DFT results

Within rev-vdW-DF2, Al(OMe)3 adsorbed on bare Cu(111) (coverage 1.14 per nm², intact) is found to have a shortest bond length between an Al atom of the adsorbate and an Cu atom of the surface of 2.48 Å.